Simulation summary

compound	symmetry	case	functional	remark	result	measured
In/Au(100), single adatom at a close-packed step	-	-	RPBE	-	E(step foot) − E(terrace) -0.034 eV	-
ordered ZnSe0.25S0.75	P-43m	Pt_{i} center, ordered structure, atoms exchanged with the bulk elements	rev-vdW-DF2 with HSE06 band edges	a lower state may be missing; not checked against measurements	formation energy ΔEf with the Fermi level at the center of the bandgap 2.45 eV; favoured charge state with the Fermi energy at the middle of the band gap 0.00 e	-
TeZn	-	Sb_{Zn} center, spin state with total moment 1 μB for defect charge 0 and 0 μB for defect charge -1	HISS	this method missed its lab check	acceptor ionization energy (-1/0) 1.82 eV; (-1/0) CTL below the CBM 0.81 eV	-
amorphous In-Ga-Zn oxide (In:Ga:Zn = 1:3:6)	-	Ga atom (with a share of the trapped electrons; neighbours O at 1.88, 1.89 and 1.96 Å; nearest metal Ga at 2.39 Å; 1.73 Å from the defect) at an O vacancy with one H 3.7 Å away (charge -1; as H on metal; the missing O was bonded to 1 Ga and 3 Zn; the metals nearest to the vacant site are Ga at 1.3 Å, Ga at 1.7 Å, Zn at 2.3 Å, Zn at 3.3 Å and Zn at 3.4 Å)	HSE06 on r²SCAN geometries	such values missed their lab check; a learned potential made the glass; metals trap two of the electrons, and in HSE06 such forms are almost never as stable as charge +1	⁷¹Ga quadrupole coupling C_Q (eQV_zz/h) -28.5 MHz; quadrupolar asymmetry 0.34	-
bare (10-10) face of beta-Si3N4	-	surface N atom (bonded to H and 2 Si; donating an H bond to N; level with the adsorbate-free surface's top heavy atom) beside reacted acetylacetone (enol) (split into C5H7O2 (on Si) and H (on N)), adsorption density 0.76 nm⁻²	r²SCAN on r²SCAN+rVV10 geometries	other products may be lower	atoms-in-molecules (AIM) charge on N in the ground state -2.01 e; Bader charge of N with the core hole (hole charge included) -1.57 e	-
H interstitial near the a-SiO2/β-Ga2O3(-201) interface	-	host a-SiO2, depth from interface 2: 1.6 Å, bonded neighbors: 1 O at q = +1, 1 Ga at q = -1	HISS	one site in one model; its depth differs with its charge; the same calculation in HSE06 missed its lab check	(+1/-1) trap energy level above the β-Ga2O3 valence band (ET − EV) 4.82 eV	-
anatase O2Ti	-	Ni_{Ti} center, spin state with total moment 2 μB for defect charge +2 and 1 μB for defect charge +1	DD-r²SCAN	the same atoms are lower as another defect; the host itself traps this carrier about as well	(+1/+2) CTL above the VBM 0.81 eV; (+1/+2) CTL below the CBM 3.16 eV	-
O interstitial near the amorphous Al2O3/amorphous InGa3Zn2O8 interface	-	0.2 Å into the amorphous Al2O3 from interface 1, bonded to 1 Ga + 1 O at charge +1, bonded to 2 Ga + 1 Zn at charge -2, Fermi level at the VBM of amorphous InGa3Zn2O8, against O2 molecules	HISS	one site in one model; its depth differs with its charge; not checked against measurements	formation energy of the defect with charge q = -1 3.68 eV; formation energy of the defect with charge q = -2 6.16 eV	-
a-Nb2O5	-	reaction Nb-O + H2S → Nb-SH + H-O of one molecule with one Nb-O bond, breaking one 2.01 Å bond, chosen for its low saddle-point energy, between an attacked Nb with 5 O ligands and a leaving O linking 2 Nb at an angle of 151°	r²SCAN+rVV10	a learned potential made the glass; other bonds change too; the attacked bond doesn't fully break	change in zero-point energy from the isolated gas molecule and empty glass to the transition state 0.03 eV; ZPE-corrected minus uncorrected reaction energy (both measured from the free gas and the empty glass) 0.17 eV	-
KTaO3	Pm-3m	cubic perovskite structure	RPBE	-	length of lattice vector a 4.055 Å	a = 3.99 Å (cubic perovskite, 298 K)
α-Al2O3	R-3c	Ca_{Al}–Ge_{Al} pair, charge 0, atom: O with 2 Al at 1.84 to 1.89 Å, 1 Ge at 1.92 Å and 1 Ca at 2.33 Å, 1.9 Å from the defect	HSE06 ΔSCF on r²SCAN geometries	such values missed their lab check	O 1s XPS chemical shift relative to the defect-free host -0.13 eV	-
H/Si(001)-(2×1) (fully covered apart from the reacting sites)	-	band of the antisymmetric deformation of CH3 bonded to Si (2 modes per cell) at the reacting site after the step SiH3CH3(g) → SiH3* + CH3* (at the two atoms of one dimer (bare Si and bare Si)), in-plane cell area of 2.4 nm²	DFT (PBEsol)	not checked against measurements; the product may have lower forms	IR band intensity per simulation cell (electric field along the surface normal) 0.5 km/mol	-
GaN(10-10) with 6.1 × 10¹⁴ NH2 cm⁻² replaced by F, starting from one NH2 per top Ga and one H per top N	-	surface area of 0.99 nm² per cell	RPBE//r²SCAN+rVV10	-	vacuum-level shift ΔE_vac from the unmodified surface, with the slab-interior potential as reference 2.52 eV	-
clean TiN(100) surface	-	one impact of a neutral 25 eV Ar atom, incident along the surface normal, impact point 0.1 Å from the centre of the widest gap among the topmost atoms, path 1.40 Å from one top N and 1.58 Å from another top N, substrate at 0 K	RPBE molecular dynamics	not checked against measurements; one trajectory, not a mean	exit energy of the reflected Ar 4.42 eV; E_f/Ei of the scattered Ar 17.7 %	-
gas-phase dissociative electron attachment e⁻ + VCl3(OtBu) → VCl2(OtBu) + Cl⁻	-	-	B2GP-PLYP-D3(BJ)//ωB97X-D3(BJ)	not checked against measurements	thermochemical threshold Eth(0 K) -0.12 eV	-
amorphous oxide of Ga and Zn in the atomic ratio 1:1	-	H atom (neighbours Ga at 1.56 Å (which has 3 O); nearest O at 2.40 and 2.72 Å) at an O vacancy with one H 3.2 Å away (charge 0; as H on metal; the missing O was bonded to 2 Ga and 1 Zn; the metals nearest to the vacant site are Ga at 1.6 Å, Zn at 1.7 Å, Zn at 2.6 Å, Ga at 3.1 Å and Ga at 3.2 Å)	LAK on r²SCAN geometries	not checked against measurements; a learned potential made the glass; this form is never the stable one in HSE06	Fermi contact term of the ¹H hyperfine interaction 56.6 MHz; ¹H A-tensor principal value (smallest by absolute value) 54.1 MHz; middle eigenvalue of the ¹H hyperfine matrix (ordered by magnitude) 54.7 MHz; strongest principal hyperfine coupling to the hydrogen-1 nucleus 61.0 MHz	-